crystal; symmetry; case; theory; remark; result
Ta3Mo2; I4/mmm; V substituting for Mo, 1 in 10; HSE06; -; density of states within about 0.4 eV of the Fermi level 0.758 states/eV per atom
Ti3FeS6; P-31c; neutral Ti(i), 40 atoms per supercell; r2SCAN-L; doubtful; "density of states within about 0.4 eV of the Fermi level 0.597 states/eV per atom; spin polarisation near the Fermi level -45.49 %; net spin moment of the cell 11.2 μB; largest spin moment on one atom 3.180 μB"
Fe3Co2Ni3; P4mm; -; r²SCAN; -; "density of states within about 0.4 eV of the Fermi level 0.790 states/eV per atom; spin polarisation near the Fermi level -65.54 %; largest spin moment on one atom 2.856 μB"
Pt5AlSn; P4/mmm; -; PBEsol; -; density of states within about 0.4 eV of the Fermi level 0.512 states/eV per atom
VTa3NbC5; R3m; Mo(Ta) (site 3 of 3), 11.1% Mo doping; r2SCAN-L; -; density of states within about 0.4 eV of the Fermi level 0.416 states/eV per atom
Nb5Se4; I4/m; Co substituting for Nb (12-fold site), 1 in 15; r2SCAN+rVV10; -; "density of states within about 0.4 eV of the Fermi level 0.530 states/eV per atom; spin polarisation near the Fermi level -3.93 %; net spin moment of the cell 1.087 μB; largest spin moment on one atom 1.461 μB"
L12 Pt3Sn; Pm-3m; -; vdW-DF3-opt2; -; density of states within about 0.4 eV of the Fermi level 0.341 states/eV per atom
Sc2InS4; I41/amd; Se(S), 1/16 substitution; PBEsol; -; density of states within about 0.4 eV of the Fermi level 0.386 states/eV per atom
Sr3Al2SnGe; Imm2; neutral v(Ge), 35 atoms per supercell; HSE06; -; density of states within about 0.4 eV of the Fermi level 0.303 states/eV per atom
potassium hexafluoroplatinate(V); R-3m; Sr(K), 25% Sr doping; PBEsol; -; density of states within about 0.4 eV of the Fermi level 0.877 states/eV per atom
Mg2Ni3As; R-3m; neutral As-on-Ni antisite, 24-atom cell; PBEsol; -; density of states within about 0.4 eV of the Fermi level 0.464 states/eV per atom
FeIr6Pt; P4/mmm; Ru(Ir) (next to 2 Fe, 8 Ir and 2 Pt), 1/24 substitution; r2SCAN+rVV10; -; "density of states within about 0.4 eV of the Fermi level 1.021 states/eV per atom; spin polarisation near the Fermi level 14.12 %; net spin moment of the cell 11.59 μB; largest spin moment on one atom 3.213 μB"
In2PSb; P3m1; Si(P), 1/9 substitution; HSE12; -; density of states within about 0.4 eV of the Fermi level 0.116 states/eV per atom
Mo2Ga2C; P63/mmc; Al(Mo), 8.33% Al doping; r2SCAN+rVV10; -; density of states within about 0.4 eV of the Fermi level 0.382 states/eV per atom
CaC2-type yttrium dicarbide; -; F(C), 1/16 substitution; r²SCAN; -; density of states within about 0.4 eV of the Fermi level 0.234 states/eV per atom
BaAg2Sn3; P6/mmm; neutral v(Ag), 36 atoms per supercell; HSE06; -; density of states within about 0.4 eV of the Fermi level 0.341 states/eV per atom
YPt2Cu; I4/mmm; Lu(Y), 1/8 substitution; r²SCAN; -; density of states within about 0.4 eV of the Fermi level 0.319 states/eV per atom
AgCu2; I4/mmm; neutral Ag-on-Cu antisite, 27-atom cell; BEEF-vdW; -; density of states within about 0.4 eV of the Fermi level 0.276 states/eV per atom
iridium oxide; P42/mnm; -; LDA; -; density of states within about 0.4 eV of the Fermi level 0.456 states/eV per atom
RuRh5Pd2; I4/mmm; -; rev-vdW-DF2; -; density of states within about 0.4 eV of the Fermi level 1.272 states/eV per atom
V13Cr3; Amm2; neutral Va(V) (site 5 of 7), 32 atoms per supercell; r2SCAN+rVV10; -; density of states within about 0.4 eV of the Fermi level 1.275 states/eV per atom
Ti2TaNi2Al5; P4/mbm; -; PBEsol; -; density of states within about 0.4 eV of the Fermi level 0.635 states/eV per atom
BaPdP; P213; -; HSE03; -; density of states within about 0.4 eV of the Fermi level 0.364 states/eV per atom
PtPd2Al; Fmmm; neutral Pt(Al), 32 atoms per supercell; r²SCAN; -; density of states within about 0.4 eV of the Fermi level 0.695 states/eV per atom